Computed values

Calculations on the (100) surface plane of orthorhombic Ba3Ge2Mg (space group #72) (11.5 Å thin film) with GGA-PBEsol yield a surface energy of 0.67 J m-2.
Calculations on the (110) surface of Heusler YCu2In (space group Fm-3m) (6.9 Å film) with r²SCAN yield a surface energy of 1.31 J m-2.
Calculations on the (110) surface plane of tetragonal AlRu2Si (space group #123) (8.3 Å thin film) with MS-B86bl (remark: doubtful: it includes the strain energy of another functional's geometry) yield a surface energy of 2.35 J m-2.
Calculations on the (001) surface plane of orthorhombic Al6Ir5 (space group #71) (19.0 Å thin film) with HSE06 (remark: doubtful: it includes the strain energy of another functional's geometry) yield a surface energy of 1.99 J m-2.
Calculations on the (10-10) surface of HfV2B6 (space group P6/mmm) (18.2 Å film) with mBEEF (remark: doubtful: it includes the strain energy of another functional's geometry) yield a surface energy of 3.47 J m-2.
With r²SCAN, we obtain for the (110) surface plane of orthorhombic GaNbO4 (space group #30) (8.5 Å thin film) a surface energy of 1.33 J m-2.
With r²SCAN, we obtain for the (100) surface plane of orthorhombic Ba6InMg2 (space group #69) (6.1 Å thin film) a surface energy of 0.37 J m-2.
With GGA-PBEsol, we obtain for the (101) surface plane of tetragonal As2EuRu2 (space group #139) (7.7 Å thin film) a surface energy of 1.63 J m-2.
Calculations on the (110) surface plane of cubic AuInSn (space group #216) (9.3 Å thin film) with LDA yield a surface energy of 0.79 J m-2.
Calculations on the (010) surface plane of orthorhombic CoRuSi2Ti2 (space group #31) (12.2 Å thin film) with GGA-PBEsol yield a surface energy of 2.85 J m-2.
Calculations on the (11-20) surface plane of trigonal CoCu3In6 (space group #156) (6.7 Å thin film) with GGA-PBEsol yield a surface energy of 0.86 J m-2.
With GGA-PBEsol, we obtain for the (10-10) surface plane of hexagonal Cu3Sn (space group #194) (4.8 Å thin film) a surface energy of 0.95 J m-2.
With HSE06, we obtain for the (11-20) surface plane of rhombohedral Au3InSc4 (space group #166) (12.0 Å thin film) (remark: doubtful: it includes the strain energy of another functional's geometry) a surface energy of 1.16 J m-2.
Calculations on the (010) surface plane of orthorhombic HgO3Zn2 (space group #43) (5.1 Å thin film) with PET-OMat-S (machine-learned potential) yield a surface energy of 0.47 J m-2.
With HSE12, we obtain for the (11-20) surface plane of rhombohedral AlLa2Pt (space group #160) (11.3 Å thin film) (remark: doubtful: it includes the strain energy of another functional's geometry) a surface energy of 1.10 J m-2.
With GGA-PBEsol, we obtain for the (100) surface plane of tetragonal Ga2IrRuSr (space group #119) (10.6 Å thin film) a surface energy of 1.57 J m-2.
With MEAM (force field), we obtain for the (101) surface plane of tetragonal Ca4Mg (space group #87) (11.1 Å thin film) a surface energy of 0.55 J m-2.
Calculations on the (11-20) surface plane of hexagonal CuGaZr (space group #187) (8.3 Å thin film) with r²SCAN (remark: doubtful: the cells may differ in a second way, such as a distortion that only some of them made, so their differences needn't come from the stated change) yield a surface energy of 2.04 J m-2.
Calculations on the (001) surface of BiGaO3 (space group Pcca) (9.9 Å film) with HSE06 yield a surface energy of 1.33 J m-2.
Calculations on the (11-20) surface plane of rhombohedral AuBaO2 (space group #166) (10.4 Å thin film) with optB86b-vdW (remark: doubtful: it includes the strain energy of another functional's geometry) yield a surface energy of 0.51 J m-2.
Calculations on the (001) surface of Ta6Nb5 (space group C2/m) (6.2 Å film) with GGA-PBEsol yield a surface energy of 2.87 J m-2.
With r2SCAN+D3(BJ)-ATM, we obtain for the (110) surface plane of cubic AgAuScY (space group #216) (7.4 Å thin film) a surface energy of 1.30 J m-2.
Calculations on the (010) surface of YbPd2Si (space group Pnma) (10.3 Å film) with HSE06 (remark: doubtful: it includes the strain energy of another functional's geometry) yield a surface energy of 1.22 J m-2.
With GGA-PBEsol, we obtain for the (110) surface plane of monoclinic ordered Zr1.5Ti0.5MoN3 (space group #12) (8.9 Å thin film) a surface energy of 1.64 J m-2.